With DFT-LDA, we obtain for Pb substituting for Ga (next to 1 Al and 3 Se) in a sheet of Al4Ga2Te3Se3 (25% Pb) (remark: doubtful) a WF of 4.84 eV.

With DFT (PBEsol), we obtain for PtPdTe4 (space group P21/c) (remark: without LO-TO splitting) a highest phonon wavenumber at q = 0 (without LO–TO splitting) of 163 cm^-1.

Calculations on monoclinic SbPO5 (space group C2/c, no. 15) with DFT (PBE) yield a heat of formation of -1.71 eV/atom.

Calculations on the Al_{Ga} defect in cubic Li2AuGa (space group F-43m, no. 216) (1 of 8 replaced) with r2SCAN meta-GGA yield an electronic DOS in a window of about ±0.4 eV centered on the Fermi energy of 0.292 states/eV per atom.

Calculations on a neutral Pt-on-Si antisite in HfPtSi (space group Pnma) (24-atom cell) with PW91 yield a calculated E_LUMO − E_HOMO of 0.000 eV.

With DFT (PBEsol), we obtain for the (100) facet of orthorhombic CsLaCdN2 (space group Cmc21, no. 36) (3.7 Å thick film) a mean NN distance of 2.254 Å, a film thickness t from the outermost nuclear positions of 4.421 Å and a closest atom–atom distance of 2.042 Å.

With HSE06 hybrid DFT, we obtain for the (11-20) facet of rhombohedral Al2AsBi (space group R3m, no. 160) (8.4 Å thick film) a calculated VBM–CBM gap of 1.21 eV.

Calculations on the (100) facet of tetragonal In2GaSb3 (space group I-4m2, no. 119) (9.2 Å thick film) with DFT (PBE) yield an ionization energy of 4.53 eV.

Calculations on the (001) surface of CdAl5 (space group P2/m) (7.2 Å film) with WC (remark: doubtful: it includes the strain energy of another functional's geometry) yield a surface energy σ of 0.89 J m-2.

Calculations on the (11-20) surface of Ge4Si3C (space group R3m) (9.4 Å film) with PET-OMat-S (machine-learned potential) yield a surface energy σ of 0.53 J m-2.

Calculations on B substituting for C (site 4 of 4) in SnSi5C6 (space group R3) (1 in 12) with MS2 (remark: doubtful: it includes the strain energy of another functional's geometry) yield an energy of substitution of 1.58 eV.

Calculations on the (010) facet of orthorhombic MoMn (space group Cmmm, no. 65) (10.6 Å thick film) with DFT (PBEsol) (remark: doubtful) yield an electronic DOS in a window of about ±0.2 eV centered on the Fermi energy of 1.168 states/eV per atom, a spin polarization P close to the Fermi level of 26.71 % and a max. atomic spin moment ms of 1.960 Bohr magnetons.

With PBEsol+D3, we obtain for orthorhombic ordered GaP0.4As0.6 (space group Imm2, no. 44) (remark: doubtful: it includes the strain energy of another functional's geometry) a heat of formation of -0.34 eV/atom.

Calculations on the (010) facet of orthorhombic AgInSn (space group Amm2, no. 38) (3.5 Å thick film) with PET-OMAD-S (machine-learned potential) yield a surface energy σ of 0.59 J m-2.

With PBE+D3(BJ), we obtain for the Fe_{Mo} defect (site 2 of 2) in orthorhombic ordered W0.25Mo0.75S2 (space group Imm2, no. 44) (1 of 6 replaced) a unit cell dimension a of 3.148 Å, a length of lattice vector b of 24.04 Å, a unit cell dimension c of 5.454 Å, a mean dopant-site bond length (CN = 6) of 2.324 Å and a volume change per atom of -0.595 %.

Calculations on the (010) facet of orthorhombic TiPtNiAl3 (space group Amm2, no. 38) (7.8 Å thick film) with SevenNet-l3i5 (machine-learned potential) yield a surface energy σ of 1.33 J m-2.